Simulation summary

1. YZrAg6 [Pmm2]: DFT-r2SCAN atomic volume 19.2 A^3/atom
2. Ga4Ni2Ca3 [C2/m]: DFT-r2SCAN atomic volume 20.3 A^3/atom